{"formula": "rutile GeO2", "case": "relaxed from the rutile structure", "xc": "MACE-MPA-0 (machine-learned potential)", "total-energy difference E − E_Pbcn [meV/atom]": -34.11}
{"formula": "high-temperature clinoenstatite (MgSiO3)", "xc": "LDA", "total-energy difference E − E_Pbcn [meV/atom]": 0.920}